Computed values

When Ge (P63/mmc) (hexagonal-diamond structure, in tension along [10-10], other stresses relaxed) is calculated with DFT (r2SCAN) (remark: not checked against measurements), the engineering tensile strain at the peak stress is 22.5 %.
When the aqueous-phase oxidation of Ga(OH)₂(H₂O)-AsH₂ (a model cluster for GaAs) with H₂O₂ at the Ga-As bond (with 6 extra water molecules treated explicitly, 1 mol L⁻¹ etchant, oxidation via a multistep mechanism) is calculated with ωB97M-V/SMD//B3LYP-D4 (remark: this method missed its lab check; includes the metal's uptake of water; the metal may hold too few waters), the electronic energy of the reactant complex relative to the separated reactants is -76.5 kJ/mol, the electronic energy of the first transition state relative to the separated reactants (Ga-O forms, Ga-O breaks and 2 H transfers) is -19.1 kJ/mol, the electronic energy of the intermediate relative to the separated reactants (with the bond whole and a new group other than water on the metal) is -75.3 kJ/mol and the electronic energy of the product complex relative to the separated reactants is -380.6 kJ/mol.